CH$_{3}$N(CH$_{3}$)CH$_{2}$C(CH$_{3}$)O* on Ni(111) | detailed balance with unit sticking on r2SCAN+rVV10//rev-vdW-DF2 (remark: the same calculation in rev-vdW-DF2 missed its lab check on binding energies) | log10 of the rate constant for desorption in s⁻¹ at 200 °C: -1.7 | log10 of the rate constant for desorption in s⁻¹ at 300 °C: 2.1 | log10 of the rate constant for desorption in s⁻¹ at 400 °C: 4.8
the gas-phase ligand exchange VOCl3 + BH3 → VH(O)Cl2 + BH2Cl | ωB97X-D3(BJ) | distance between the V and Cl atoms of the reacting bond in the first reactant: 2.12 angstrom | Mayer bond order in reactant 1 of the V–Cl bond involved in the reaction: 1.12 | Hirshfeld partial charge on the V atom of the first reactant: 0.45 e | bond distance d(B–H) (reactant 2, reacting bond): 1.20 angstrom | Mayer bond order of the reacting B-H bond in the second reactant: 0.98 | q$_{Hirshfeld}$(B) in reactant 2: 0.18 e
V_In defect in the interface region of a-HfO$_{2}$ on a-In$_{3}$GaZn$_{2}$O$_{8}$, distance from interface 1 into the amorphous In$_{3}$GaZn$_{2}$O$_{8}$: 3.2 Å | HISS (remark: one site in one model; the glass itself may hold the carrier; the same calculation in HSE06 missed its lab check) | trap energy E$_{T}$ − E$_{V}$ for the -1/-3 transition, with respect to the a-In$_{3}$GaZn$_{2}$O$_{8}$ valence band: 2.22 eV
Σ21 (541)[-111] symmetric tilt grain boundary in CsCl-type RhAl | RPBE (remark: not checked against measurements) | excess energy of the grain boundary per unit area: 1.234 J/m2
amorphous In-Ga-Zn-O (In:Ga:Zn = 1:3:2), Zn atom (bonded to 4 O at 1.87 to 2.06 Å), quenched, defect-free, sample ID 3 | DFT-r2SCAN (remark: such values missed their lab check; a learned potential made the glass) | ⁶⁷Zn quadrupolar coupling constant C_Q: 26.6 MHz | EFG asymmetry parameter η: 0.77
surface reaction CH$_{3}$CH$_{2}$CH$_{2}$CH$_{3}$_ads → CH$_{3}$CH$_{2}$CH$_{2}$CH$_{2}$_ads + H_ads on tetragonal MoSi$_{2}$(110) terminated by both Mo and Si atoms | rev-vdW-DF2 (remark: this method missed its lab check) | activation energy from the adsorbed reactant: 1.01 eV | E$_{TS}$ − E(gas-phase reactant): 0.45 eV
bilayer of MoSSe (S-Mo-Se from the bottom) sliding from AbA BaB to AbA CbC stacking, stacking sequence read from the bottom up, capital letters denote anions | rev-vdW-DF2 (remark: not checked against measurements; sensitive to the choice of valence shells) | E$_{b}$ per unit area between layers stacked AbA BaB: 22.91 meV Å⁻² | barrier height ΔE for sliding out of the AbA BaB registry: 25.01 meV per unit cell | sliding energy barrier per unit area from AbA BaB stacking: 2.772 meV Å⁻² | sliding energy barrier from AbA CbC stacking: 5.40 meV per unit cell | peak interfacial shear stress for layers sliding out of the AbA BaB configuration: 605 MPa
missing oxygen atom in amorphous In-Zn oxide with an In-to-Zn atomic ratio of 1:3, 153-atom cell, configuration 1 | HSE06 + transition-state theory with r2SCAN prefactors (remark: a learned potential made the glass; not checked against measurements) | log D (base 10, D in cm²/s) for the +2 charge state at 100 °C: -13.2 | log D (base 10, D in cm²/s) for the +2 charge state at 200 °C: -10.7 | log D (base 10, D in cm²/s) for the +2 charge state at 300 °C: -9.1 | log D (base 10, D in cm²/s) for the +2 charge state at 400 °C: -8.1
bare W(110), tetrakis(dimethylamido)hafnium adsorbed on a full inhibitor layer of trimethoxy(phenyl)silane (bound by SiPh(OMe)3 → SiC9H13O3* + ½ H2; 1.3 per nm²), 1.48 nm² cell | r2SCAN+rVV10 (remark: not checked against measurements) | energy of molecular adsorption, with negative values meaning bound: -1.09 eV
gas-phase ligand exchange Rh(acac)(cod) + SiH2Cl2 → Rh(cod)Cl + SiH2ClOC(CH3)(CHC(CH3)(O)), acac: acetylacetonate, cod: 1,5-cyclooctadiene | PBE0-D3(BJ)//ωB97X-D3(BJ) (remark: not checked against measurements) | H(products) − H(reactants) at 298 K: 60.8 kJ mol⁻¹
amorphous InGaZnO$_{4}$ quenched at 270 K/ps, H atom (neighbours Zn at 1.59 Å (which has 3 O), Zn at 1.68 Å (3 O); nearest O at 2.51 and 2.57 Å) at an O vacancy holding one H (charge 0; as H on metal; the missing O was bonded to 2 In and 2 Zn; nearest metals Zn at 1.7 Å, Zn at 1.7 Å, In at 2.7 Å, Ga at 3.0 Å and In at 3.2 Å) | LAK on r2SCAN geometries (remark: a learned potential made the glass; the structure isn't a minimum in HSE06; it may ionize in a larger cell; this form is never the stable one in HSE06) | spin-up minus spin-down s-electron count in the atomic PAW sphere: 0.002 electrons
a-GaZnO (Ga:Zn = 5:1), O atom (neighbours Ga at 1.82 Å (which has 5 O), Zn at 1.89 Å (4 O), Zn at 1.99 Å (3 O); 2.48 Å from the defect) at an O vacancy (charge 0; the missing O was bonded to 2 Ga and 2 Zn; nearest metals Zn at 1.6 Å, Ga at 1.6 Å, Zn at 2.2 Å, Ga at 2.3 Å and Ga at 3.2 Å) | HSE06 on r2SCAN geometries (remark: such values missed their lab check; a learned potential made the glass) | C_Q (e²qQ/h) of ¹⁷O: -5.15 MHz | EFG asymmetry parameter η: 0.84
dissociative ionization of gas-phase TaF$_{2}$ by electron impact to give TaF⁺ + F + 2e⁻ | CCSD(T)//ωB97X-D3(BJ) (remark: not checked against measurements; a ground state's spin is unsure) | 0 K thermochemical threshold energy: 14.17 eV
initially bare TiN(111), ending in Ti, after replacing 6.5 N per nm² by 3 Cl each, 0.93 nm^2 surface supercell | rev-vdW-DF2//r2SCAN+rVV10 (remark: a rebuilt layer, which a real surface needn't reach; its electronic state is in doubt; r2SCAN+rVV10's magnetism here may be an artefact; the slab may be too thin) | E$_{vac}$ − E$_{F}$: 5.04 eV | ΔΦ relative to the unmodified surface: 0.33 eV
single Ti-for-Co substitution 2.1 Å under the mixed Al–Co termination of CoAl(110) | rev-vdW-DF2 | h_Ti above the clean-surface top atomic plane: -1.68 angstrom | Ti off-centering distance: 0.46 angstrom | shortest Ti–Co distance: 2.36 angstrom | shortest Ti–Al distance: 2.60 angstrom | QTAIM charge of Ti: 0.92 e | maximum host-atom displacement: 0.49 angstrom
dissociative electron attachment to gas-phase RhF yielding F⁻ and Rh | B2GP-PLYP-D3(BJ)//ωB97X-D3(BJ) (remark: not checked against measurements; a ground state's spin is unsure; an atom's spin-orbit lowering may be too small) | 0 K thermochemical threshold energy: 0.55 eV
Mo(110) at a terrace loading of 0.9 F/nm², etch step *MoOF + *F → MoOF2(g) (the Mo is an adatom, and takes F from the terrace), 1.12 nm^2 surface supercell | RPBE//r2SCAN+rVV10 (remark: not checked against measurements) | activation energy: 0.66 eV | E$_{TS}$ − E$_{products}$(ads): 0.35 eV
pristine ($\bar{1}$11) facet of monoclinic-phase ZrO$_{2}$, ordered monolayer of the phosphonic acid C8H19O3P (R-PO(OH)2 → RPO3H* + H*, R = octyl, H* on a surface anion), packing density 4.51 molecules/nm², 2 per supercell | BEEF-vdW on rev-vdW-DF2 geometries (remark: this kind of calculation missed its lab check; such changes were mostly too negative; a proton has passed between the heads, so the equation gives their average form) | work function shift ΔΦ on coating (vacuum-level step, excluding band bending): -1.06 eV
fluorinated Y$_{2}$O$_{3}$(111) surface of the bixbyite phase at a F coverage of 3.1 nm⁻², reaction Y(hfac)2* + F* + Hhfac(g) → Y(hfac)3* + HF(g) at a top Y atom (originally bonded to 3 O and 3 F), 1.94 nm^2 surface supercell | HSE06-D3(BJ)//r2SCAN+rVV10 (remark: not checked against measurements; a state may be metastable) | reaction energy of ligand uptake: 1.07 eV
Rh_2/GaAs(110) (clean surface), putative ground state, reactive adsorption included | DFT-PBEsol (remark: the same calculation in r2SCAN+rVV10 missed its lab check; an atom lies within the surface; it reacts with the surface, and a lower structure may well be missing) | binding energy per atom relative to isolated adatoms (positive = bound): 0.23 eV | E/atom above the bulk metal: 0.91 eV | average binding energy per atom of the supported cluster, free-atom reference (positive = bound): 5.77 eV
rutile TiO$_{2}$ with 2 Ti replaced by Y and 1 oxygen vacancy in a supercell of 8 formula units, (110) film with in-plane lattice fixed to IrO$_{2}$, most favorable arrangement found, space group Cm, No. 8, a ≤ b in the ideal rutile frame | DFT-PBEsol (remark: the same calculation in r2SCAN+rVV10 missed its lab check; the rutile cell is partly reconstructed; functionals disagree on how polar it is; for one orientation of the dopants; the cell is polar, so this may be a frozen ferroelectric's response; r2SCAN+rVV10 missed a lab check of how strain shifts anatase's soft mode; undoped rutile TiO2 comes out much too soft) | frequency of the soft mode polarized along a: 133 cm-1 | soft-mode wavenumber along b: 125 cm-1 | frequency of the soft mode polarized along c: 53 cm-1 | Δε$_{soft}$/ε$_{ion}$ along a: 0.20 | fractional soft-mode contribution to ε$_{ion}$ along b: 0.11 | fractional soft-mode contribution to ε$_{ion}$ along c: 0.63
SiO$_{2}$-capped Si$_{0.75}$Ge$_{0.25}$(110) pseudomorphically strained to silicon, Si atom (bonded to 1 O at 1.88 Å and 3 Si at 2.33 to 2.37 Å; 2.5 Å from the defect's centre; 0.7 Å into the Si0.75Ge0.25 from the interface) at interstitial H (charge +1; 1.3 Å into the amorphous SiO2 from the interface) in a stack | r2SCAN ΔSCF on HSE06 geometries (remark: atoms' shifts narrowly missed their lab check; one small model of the interface; the frozen core made Si's shifts 12% too large in test molecules) | E$_{B}$(Si 2p) − ⟨E$_{B}$⟩(Si 2p inside defect-free Si$_{0.75}$Ge$_{0.25}$): 1.45 eV
aqueous cleavage of the B-O bond of [B(OH)F2-OSiH3]⁻ (a cluster model of borosilicate glass) by HF with H3O⁺, 3 further explicit waters, etchant at 1 mol/L, its parts already together, dissociative path | r2SCAN-D4/SMD//B3LYP-D4 (remark: this method missed its lab check) | overall free-energy barrier ΔG‡ (25 °C, largest climb from the reactants or any earlier minimum): 47.6 kJ mol⁻¹ | log10 of the pseudo-first-order Eyring rate constant per bond in s⁻¹ at 25 °C and 1 mol/L preassociated etchant: 4.5
gaseous Ga(PH3)⁻, triplet, anion of: (phosphine)gallium | PBE0-D3(BJ)//ωB97X-D3(BJ) (remark: the singlet is spin-contaminated, so the true gap is probably about twice this) | E(singlet) − E(triplet): 0.15 eV
α-quartz SiO$_{2}$ [No. 154], $\mathrm{Os_{Si}}$, charge +1, spin 1/2, about C2 symmetry, nucleus: Os with 4 O at 1.80 to 1.83 Å, part of the defect and with the most spin | DFT-HSE06 (remark: transition-metal guests' couplings missed their lab check; the orbital term is left out, and may be large; the isotropic part lacks core polarization; in a test radical the isotropic part was over 25% off the all-electron value) | ¹⁸⁹Os hyperfine anisotropy (A$_{∥}$ − A$_{iso}$)/2: -73.7 MHz
amorphous Ga-Zn oxide (Ga:Zn = 1:5), Zn atom (bonded to 4 O; 3.86 Å from the defect) at an O vacancy (charge +2; the missing O was bonded to 4 Zn; nearest metals Zn at 2.4 Å, Zn at 2.5 Å, Zn at 2.5 Å, Zn at 2.7 Å and Zn at 3.6 Å) | HSE06 on r2SCAN geometries (remark: such values missed their lab check; a learned potential made the glass) | ⁶⁷Zn quadrupolar coupling constant C_Q: 23.3 MHz
H absorbed interstitially just under the Al-terminated Al$_{3}$Ta(110) surface, weakest-bound of 7 H_ads per cell (10.0 nm⁻²) taken to its lowest-energy site with depth between 2.15 and 5 Å, the rest remaining H_ads | RPBE on rescaled rev-vdW-DF2 geometries (remark: the same calculation in rev-vdW-DF2 missed its lab check on pure metals) | energy relative to adsorbed H: 0.76 eV
a Ge dangling bond (backed by two Ge and one O) near the interface of Al2O3 on Ge(001), 0.3 Å into the Ge from interface 2, the lower (001) face of Ge against Al2O3, total charge +1, reaction: Ge-H + H on an anion → bare Ge + H2 | DFT-HSE06 (remark: one path at one site in one model; not checked against measurements) | initial-state energy relative to the isolated neutral dangling bond, gas-phase H$_{2}$ and a hole at the Ge valence-band maximum: -1.06 eV | ΔE$_{TS}$ relative to a lone neutral dangling bond, H$_{2}$ gas and a hole at E$_{v}$ of Ge: 0.35 eV
gaseous hexamethyldisilazane (SiMe3(NHSiMe3)), N atom (bonded to H and 2 Si), one molecule in free space | r2SCAN ΔSCF on r2SCAN+rVV10 geometries | vacuum-referenced N 1s core-level binding energy calibrated against one experimental peak: 403.11 eV | N 1s chemical shift referenced to the nitrogen atom bonded to 3 H in the free NH$_{3}$ molecule: -2.41 eV | N 1s initial-state shift vs. N bound to 3 H in NH$_{3}$(g): -0.69 eV | electronic relaxation part of the nitrogen 1s XPS shift, referenced to N attached to 3 H in NH$_{3}$ vapour: -1.72 eV
gas-phase dissociative electron attachment e⁻ + GeMe3(O2CH) → GeMe2(O2CH)⁻ (rearranged) + CH3 | ωB97M-V//ωB97X-D3(BJ) (remark: not checked against measurements) | 0 K thermochemical threshold energy: 1.37 eV
amorphous HfO$_{2}$ with 6.7 OH/nm², acetic acid adsorbed, simulation cell cross-section 1.19 nm² | transition-state theory on r2SCAN+rVV10 (remark: not checked against measurements; one patch of a glass that a learned potential made) | Arrhenius E$_{a}$ for molecular desorption at 250 °C: 1.26 eV | log10 of the pre-exponential for desorption of the adsorbed molecule without reaction, in s⁻¹, at 250 °C: 17.5 | log10 of the rate coefficient for molecular desorption in s⁻¹ at 150 °C: 2.5 | log10 of the rate coefficient for molecular desorption in s⁻¹ at 250 °C: 5.4 | log10 of the rate coefficient for molecular desorption in s⁻¹ at 350 °C: 7.3 | log10 of the rate coefficient for molecular desorption in s⁻¹ at 450 °C: 8.7
H-free a-SiO_xC_y with 9 at.% C (cell composition Si$_{42}$C$_{10}$O$_{64}$), reaction Si-O + H2 → Si-H + H-O of one molecule with one Si-O bond, before reaction, molecule next to a 1.61 Å scissile bond chosen as representative, where the attacked silicon has 4 O ligands and the leaving oxygen binds 2 Si at 121° to the bond | r2SCAN+rVV10 (remark: the glass is a bond-switching model) | Bader charge on the attacked Si atom: 3.25 e | net Bader charge on the departing O: -1.62 e | Bader charge q of the attacking H from the incoming molecule: 0.01 e | transferred-H Bader charge: 0.00 e